DFT results

Formula & Symmetry & System & Functional & Remark & Result \\
\hline
Ge(001)-(2×1):Cl surface, apart from the reacting sites & - & reaction GeH4(g) → GeH3* + H* (dissociative adsorption) at the two atoms of one dimer (bare Ge and bare Ge), 2.56 nm² cell & r²SCAN+rVV10 & this method missed its lab check on barriers & activation barrier relative to the adsorbed state 1.00 eV; ΔE$_{TS}$ with reactants at infinite separation as reference 0.35 eV \\
Ge-O bond breaking by F⁻(aq) in GeO$_{2}$ modeled as a GeCl(OH)$_{2}$-OGeH$_{3}$ cluster & - & 3 further explicit waters, etchant at 1 mol/L, associative path & ωB97M-V/SMD//B3LYP-D4 & this method missed its lab check & ΔE(IM3, adduct) relative to separated reactants -64.1 kJ mol⁻¹; electronic energy of TS4 (Ge–O bond cleavage) relative to the separated reactants -52.3 kJ mol⁻¹; ΔE$_{elec}$ of the product complex vs. separated reactants -86.9 kJ mol⁻¹ \\
amorphous InGaZnO4 of low density (5.53 g/cm³) & - & O atom (bonded to 2 In and 1 Ga; 2.74 Å from the defect) at interstitial H (charge -1; as H on metal; nearest metals In at 1.8 Å, In at 2.1 Å, Zn at 2.9 Å, In at 3.4 Å and In at 3.5 Å) & HSE06 on r²SCAN geometries & such values missed their lab check; a learned potential made the glass; usually not the lowest form at this charge & ¹⁷O C_Q 4.55 MHz \\
In$_{2}$O$_{3}$ in the amorphous state & - & O atom (bonded to 3 In; to 4 In without the defect; 2.42 Å from the defect) at an O vacancy holding two H (charge 0; as two H on metals; the missing O was bonded to 4 In; nearest metals In at 1.8 Å, In at 2.4 Å, In at 2.5 Å, In at 3.1 Å and In at 3.7 Å) & r²SCAN & not checked against measurements; a learned potential made the glass; with the core hole its sign may differ & O 1s BE shift (initial state only) vs. mean O BE of the defect-free film -0.25 eV; O 1s binding energy shift without final-state effects, relative to the same atom in the absence of the defect -0.39 eV \\
WO$_{3}$ & #14 & H$_\text{i}$, in the growth that favours it most, with chemical potentials relative to the elements of -0.71 eV for H & r²SCAN with HSE06 band edges + a hydrogenic model with r²SCAN's band mass & a lower state may be missing; not checked against measurements & formation energy at the VBM for charge state 0 0.59 eV \\
MoSi$_{2}$ & #139 & isolated 0.45 nm thick (110) slab, 2 atomic layers, 300 K, current along [1-10] & r²SCAN & not checked against measurements & width-normalised ballistic conductance for a chemical potential shift of -0.2 eV 4.55 G₀/nm; width-normalised ballistic conductance for a chemical potential shift of -0.1 eV 4.31 G₀/nm; width-normalised ballistic conductance for a chemical potential shift of +0.1 eV 3.75 G₀/nm; width-normalised ballistic conductance for a chemical potential shift of +0.2 eV 3.48 G₀/nm \\
borosilicate glass (4 B : 15 Si) with a single Al interstitial & - & charge +1, mean over cells & r²SCAN+rVV10 on r²SCAN geometries & not checked against measurements; the glass is a bond-switching model & overall barrier to travel 10 Å from the most stable position 2.63 eV \\
a 6-atom Mo cluster on TiN(111), with a full layer of O in the places of the next N & - & lowest heaped or upright form & r²SCAN+rVV10 & an idealized termination & minimum Mo-Mo interatomic distance in the cluster 2.18 Å; shortest interatomic distance to O in the surface 2.04 Å; cluster net charge from Bader analysis 2.43 e; net Hirshfeld spin moment of the cluster 0.9 μB; E$_{adh}$, frozen free-cluster reference (positive = bound) 7.91 eV \\
amorphous HfO$_{2}$ surface with an OH density of 6.7 nm⁻² & - & reaction EtSH → SEt* + H* (by S-H scission; EtSH = ethanethiol), 1.19 nm² cell & optB88-vdW//r²SCAN+rVV10 & not checked against measurements; one patch of a glass that a learned potential made; other bonds change too & reaction energy with the products still adsorbed and the surface annealed, referenced to the separated reactants -0.79 eV \\
aqueous cleavage of the Si-O bond of Si(OH)-O at a corner of the cube Si8O12, whose other corners bear H (a cluster model of SiO2) by water & - & 3 further explicit waters, in pure water, associative path & B3LYP-D4/C-PCM & this method missed its lab check & rise in G at 25 °C evaluated between the same two points as the ωB97M-V barrier 97.5 kJ mol⁻¹ \\
inward oxygen diffusion at Mo$_{3}$Si(110) (Si-terminated) & - & 1.5 O atoms/nm², from its most stable site on the surface to that up to 2.15 Å deep & r²SCAN+rVV10 on rescaled rev-vdW-DF2 geometries & not checked against measurements & overall classical barrier height (ZPE excluded) 3.18 eV \\
wurtzite AlN & P63mc & B on Al's site next to O on N's site, in its lowest form at each charge & HSE & not checked against measurements & formation energy change ΔE$_{form}$ at the VBM for defect charge +1 and a -1.5% hydrostatic change in cell volume -145 meV; formation energy change ΔE$_{form}$ at the VBM for defect charge +1 and a +1.5% hydrostatic change in cell volume 139 meV; strain-induced shift in formation energy under -2% in-plane biaxial strain on (001), q = +1, E$_{F}$ = E$_{VBM}$ -391 meV; strain-induced shift in formation energy under +2% in-plane biaxial strain on (001), q = +1, E$_{F}$ = E$_{VBM}$ 336 meV; strain-induced shift in formation energy for the lowest-energy defect orientation, uniaxial stress along [100], -1% strain, q = +1, E$_{F}$ = E$_{VBM}$ -145 meV; strain-induced shift in formation energy for the lowest-energy defect orientation, uniaxial stress along [100], +1% strain, q = +1, E$_{F}$ = E$_{VBM}$ 27 meV \\
•Si≡Si3 defect near the SiO$_{2}$/Si(001) interface in model 3 & - & 0.9 Å into the Si from interface 2 & HSE & one site in one model; one charge is only metastable; this method failed its lab check & energy of the +1/0 charge transition level above the valence-band maximum of silicon -0.12 eV \\
reaction IrCl(CO)3(g) + 1/2 Zn(C2H5)2(g) → Ir(s) + 1/2 ZnCl2(g) + 1/2 C2H4(g) + 1/2 C2H6(g) + 3 CO(g) & - & - & optB88-vdW//rev-vdW-DF2 & this method missed its lab check, putting depositions too far uphill & electronic reaction energy ΔE$_{r}$ 1.20 eV; Gibbs free energy of reaction at 200 °C and 1 bar partial pressure of each gas -0.88 eV; Gibbs free energy of reaction at 300 °C and 1 bar partial pressure of each gas -1.27 eV; Gibbs free energy of reaction at 400 °C and 1 bar partial pressure of each gas -1.66 eV \\
free pair of neutral yttrium and rhodium atoms & - & lowest electronic state found, relative to the separate atoms & scalar-relativistic r²SCAN & not checked against measurements & interatomic potential energy U(r) at r = 0.3 Å 10483.7 eV; interatomic potential energy U(r) at r = 0.35 Å 7124.9 eV; interatomic potential energy U(r) at r = 0.4 Å 5056.0 eV; interatomic potential energy U(r) at r = 0.45 Å 3548.1 eV; interatomic potential energy U(r) at r = 0.5 Å 2555.3 eV; interatomic potential energy U(r) at r = 0.6 Å 1438.0 eV \\
alpha-quartz SiO2 & P3221 & N on O's site, net spin 2 μB at charge +1 and 1 μB at charge 0 & HSE & - & trap level E$_{t}$ − E$_{v}$ (1+/0) 1.33 eV; trap depth E$_{c}$ − E$_{t}$ (1+/0) 6.49 eV \\